DFT results

Calculations on the hafnium tin oxide HfSnO₄ in P4̄m2, no. 115 with DFT (PBEsol) yield a lattice constant a of 3.558 Å, a lattice constant c of 5.309 Å, a density of 8.923 g/cm³ and a mean distance to the nearest neighbour of 2.036 Å.